Simulation summary

rhombohedral magnesium copper sulfide MgCu4S5 in R3m / MACE-MPA-0 (machine-learned potential) / volume per atom: 19.0 Å³ per atom